Calculated properties

## CrRh₃ [P6̄m2]
r²SCAN results
net magnetization: 0.00 μ_B/atom

## BaGe₇N₁₀ [Pc]
r²SCAN results
net magnetization: 0.00 μ_B/atom

## Fe₂₁O₂₃ [P1]
r²SCAN+U results
net magnetization: 0.00 μ_B/atom

## CaTa₂O₆ [Pnma]
r²SCAN results
net magnetization: 0.00 μ_B/atom